Simulation summary

compound & symmetry & system & functional & remark & result & measured \\
\hline
ordered GaAs$_{0.5}$Sb$_{0.5}$ & P3m1, #156 & (11$\bar{2}$0) slab, film thickness 6.3 Å & DFT-HSE06 & - & ionization energy 5.42 eV & - \\
TiPtSi$_{2}$ & P2$_{1}$/m, #11 & - & PET-OMAD-S (machine-learned potential) & - & lowest optical phonon at the zone centre (negative if imaginary) 102.2 cm⁻¹ & - \\
Ca$_{2}$SiCO$_{6}$ & R32, #155 & - & DFT-PBE & - & formation energy -2.50 eV per atom & - \\
Ni$_{3}$Au$_{2}$ & R$\bar{3}$m, #166 & (10$\bar{1}$1) slab, film thickness 4.7 Å & DFT-PBEsol & - & density of states within about 0.2 eV of the Fermi level 1.643 states/eV per atom; spin polarisation near the Fermi level -72.56 %; largest spin moment on one atom 0.799 μB & - \\
SeS$_{3}$ & P3$_{1}$21, #152 & - & PBE+D3(BJ) & - & density 3.083 g/cm³; mean distance to the nearest neighbour 2.129 Å; lattice constant c 4.598 Å; mean distance from Se to its 2 nearest neighbours 2.252 Å; mean distance from S to its 2 nearest neighbours 2.147 Å & SeS3 (phase not stated): density 2.44 g/cm³ \\
InSbSeTe$_{2}$ & R3m, #160 & two-dimensional structure, number of layers: 1 & r2SCAN+D3(BJ) & doubtful & ionization energy 5.58 eV & - \\
antifluorite Be$_{2}$B & - & silicon incorporated on the beryllium sublattice ($\mathrm{Si_{Be}}$), 1 of 32 replaced & PET-OMat-S (machine-learned potential) & - & substitution energy -0.88 eV & - \\
NiAs-type CrSb & - & (11$\bar{2}$0) slab, film thickness 6.0 Å & DFT (LDA) & doubtful: it includes the strain energy of another functional's geometry & surface energy 1.38 J/m² & - \\
ordered PbTe$_{0.5}$S$_{0.5}$ & R$\bar{3}$m, #166 & (11$\bar{2}$0) slab, film thickness 6.5 Å & DFT-PBEsol & - & surface energy 0.55 J/m² & - \\
Sn4Ge3 & C2/m & (110) surface, 8.0 Å film & SCAN & - & work function 4.29 eV & - \\
AlBNSb & R3m, #160 & (11$\bar{2}$0) slab, film thickness 6.8 Å & DFT-PBEsol & - & ionization energy 4.38 eV & - \\
SnSSe & P3m1, #156 & two-dimensional structure, 4 layers thick & r2SCAN+D3(BJ) & doubtful & electron affinity 5.56 eV & - \\